Compound	System	Method	Remark	Segregation energy from its most stable site in bulk CuAl2 (negative if bound) (mean per solute atom) [eV]
H at the asymmetric 31° grain boundary (-5 -3 4)/(-3 2 1) in θ-CuAl2	lowest-energy configuration from the search, coverage 3.63 nm⁻²	r²SCAN	not checked against measurements	-0.19